bismuth magnesium oxide (BiMgO3) in R3, No. 146 by r2SCAN -> gravimetric heat capacity at constant volume (298 K) 0.358 J/(g K)
YHSe in P-6m2, No. 187 by r2SCAN (remark: signs depend on the cell's orientation) -> electronic contribution to the Pockels coefficient r22 0.69 pm/V
Ca-Au-In compound CaAuIn2 in Cmcm, No. 63 by r2SCAN -> phonon energy ħω below which 50% of the resistivity ρ(77 K) arises 8.6 meV
BaSnGe3O9 in P-6c2, No. 188 by r2SCAN -> max. thickness-shear k² 0.1 %, thin-film piezo coefficient e31f (max.) 0.07 C m⁻², largest energy harvesting figure of merit e_31,f²/ε 0.1 GPa
brannerite-type cadmium metavanadate, n-type conduction by r2SCAN + spin-orbit coupling -> Seebeck coefficient at 600 K and a carrier concentration of 1e+18 cm⁻³ -823 μV/K, Seebeck coefficient at 600 K and a carrier concentration of 1e+19 cm⁻³ -624 μV/K, Seebeck coefficient at 600 K and a carrier concentration of 1e+20 cm⁻³ -427 μV/K, Seebeck coefficient at 600 K and a carrier concentration of 1e+21 cm⁻³ -233 μV/K
PbBiO(PO4) in P-1, No. 2 by r2SCAN -> formation energy from the elements -1.9 eV atom⁻¹
barium silver arsenide (BaAgAs) in P63/mmc, No. 194 by r2SCAN+rVV10 -> orientation-averaged linear CTE (100 K) 12.0 ×10⁻⁶ K⁻¹, orientation-averaged linear CTE (200 K) 14.0 ×10⁻⁶ K⁻¹, orientation-averaged linear CTE (300 K) 14.4 ×10⁻⁶ K⁻¹, orientation-averaged linear CTE (400 K) 14.6 ×10⁻⁶ K⁻¹, orientation-averaged linear CTE (500 K) 14.6 ×10⁻⁶ K⁻¹, orientation-averaged linear CTE (700 K) 14.7 ×10⁻⁶ K⁻¹
Ba2CrS4 in Pnma by r2SCAN+rVV10 and HSE06 -> band center of the strongest IR absorption 449 cm⁻¹, highest infrared intensity among the vibrational modes 703 km/mol, sum of infrared (IR) band intensities 2683 km/mol, highest LO frequency of the IR-active modes 487 cm⁻¹
CdI2-type MgI2 in P-3m1 by r2SCAN+rVV10 -> Mg phonon band center 193 cm⁻¹, I phonon band center 80 cm⁻¹
ZnGeAsP in I212121, No. 24 by r2SCAN -> average static dielectric constant 13.4, average polar phonon energy 39 meV, mean energy of the phonon modes ⟨E_ph⟩ 26 meV
potassium zinc orthophosphate in Pna21, No. 33 by r2SCAN -> n (E ∥ a) 1.558, refractive index for light polarized along the b axis 1.583, n (E ∥ c) 1.594
LaSiF7 in P21/c by r2SCAN -> La phonon band center 142 cm⁻¹, Si phonon band center 569 cm⁻¹, F phonon band center 333 cm⁻¹